DFT results

crystal  system  theory  remark  mean polar displacement of Ti along a [Å]  mean polar displacement of Ti along b [Å]  mean polar displacement of Ti along c [Å]
perovskite BaTiO3 with 4 Na for Ba and 4 Ta for Ti in 8 formula units  one quasi-random cell, stress-free, space group Cc, pseudocubic axes a ≤ b ≤ c  r2SCAN+rVV10  not checked against measurements; includes local shifts around the defects  0.040  0.069  0.069
perovskite CaTiO3 with 1 Zn for Ca in 8 formula units  stress-free, space group Pm, pseudocubic axes a ≤ b ≤ c  PBEsol  not checked against measurements; the perovskite cell's tilts and polarity may come from its cation order; includes local shifts around the defects  0.047  0.000  0.127
rutile TiO2 with 1 Sc for Ti and 1 Cl for O in 16 formula units  lowest arrangement found, stress-free, space group Cm, the ideal rutile cell's axes a ≤ b  PBEsol  not checked against measurements; the rutile cell can't hold a distortion that may lower it; undoped rutile TiO2 comes out much too soft; includes local shifts around the defects  0.074  0.074  0.010
perovskite CaTiO3:Nd,Al (2 Nd_Ca + 2 Al_Ti per 8 f.u.)  one quasirandom cell at its zero-stress lattice parameters, Pm space group, pseudocubic axes ordered a ≤ b ≤ c  r2SCAN+rVV10  not checked against measurements; the perovskite cell's tilts and polarity may come from its cation order; includes local shifts around the defects  0.000  0.019  0.007
perovskite PbTiO3 with 1 Zr for Ti in 8 formula units  stress-free, space group P4mm, pseudocubic axes a ≤ b ≤ c  r2SCAN+rVV10  not checked against measurements; functionals give different forms of the perovskite cell; includes local shifts around the defects  0.000  0.000  0.342
rutile TiO2 with 1 Gd for Ti and 1 Ta for Ti in 16 formula units  lowest arrangement found, stress-free, space group Cm, the ideal rutile cell's axes a ≤ b  PBEsol  not checked against measurements; the rutile cell can't hold a distortion that may lower it; functionals disagree on how polar it is; undoped rutile TiO2 comes out much too soft; includes local shifts around the defects  0.007  0.007  0.072
rutile TiO2 with 1 Ti replaced by Dy and 1 O by F in a supercell of 16 formula units  most stable of the configurations tested, unstressed, monoclinic Cm, axes as in ideal rutile with a ≤ b  LDA  not checked against measurements; the rutile cell can't hold a distortion that may lower it; undoped rutile TiO2 comes out much too soft; includes local shifts around the defects  0.017  0.027  0.000
(Al, Mo) co-doped rutile TiO2 with 2 Al and 1 Mo on Ti sites in 16 formula units  most stable of the configurations tested, unstressed, monoclinic Cm, axes as in ideal rutile with a ≤ b  r2SCAN+rVV10  not checked against measurements; functionals disagree on whether it's polar; undoped rutile TiO2 comes out much too soft; includes local shifts around the defects  0.005  0.005  0.022
anatase TiO2:Y,Mo (2 Y and 1 Mo at Ti sites, 16-formula-unit cell)  most favorable arrangement found, P1 symmetry, no external stress, a ≤ b in the ideal anatase frame  PBEsol  not checked against measurements; includes local shifts around the defects  0.024  0.013  0.001
perovskite BaTiO3:Pb (4 Pb_Ba per 8 f.u.)  one quasirandom cell at its zero-stress lattice parameters, P42mc space group, pseudocubic axes ordered a ≤ b ≤ c  LDA  not checked against measurements; includes local shifts around the defects  0.000  0.000  0.193